Calculated properties

HSE06 run on Cs2CoBr4Cl2 in Immm finished: computed band gap = 0.0 eV
r²SCAN run on CaLaY2 in P4mm finished: magnetic moment = 0.0 μB/atom
r2SCAN+rVV10 run on KLi2BiCl6 in R-3 finished: volume = 28 Å³/atom
r2SCAN+rVV10 run on C4H10O6Zn in C2/c finished: electron effective mass = 5.20 m_e
r²SCAN run on MgPt7 in Fm-3m (remark: metallic, and in good metals electrons carry most of the heat) finished: electronic thermal conductivity by Wiedemann Franz at 300 K = 68 W/(m K), bulk over shear modulus = 3.30, longitudinal sound speed = 4.23 km/s, transverse sound speed = 1.96 km/s, mean sound speed = 2.21 km/s, Debye temperature = 265 K, minimum lattice thermal conductivity = 0.74 W/(m K)
r²SCAN run on Y3RhCu2 in P-3m1 finished: states at the Fermi level per eV per atom of its element (Y 4d) = 0.80, states at the Fermi level per eV per atom of its element (Rh 4d) = 0.29, states at the Fermi level per eV per atom of its element (Cu 3d) = 0.13
r²SCAN run on TaIr2Ge2 in Pnnm finished: permittivity at 633 nm (ε1) = 19, permittivity at 633 nm (ε2) = 17
r²SCAN run on Sc2CuIn8 in P4/mmm finished: electrons per atom (filled shells, In 5p) = 2.1, band centre from the Fermi level (filled shells, In 5p) = -3.62 eV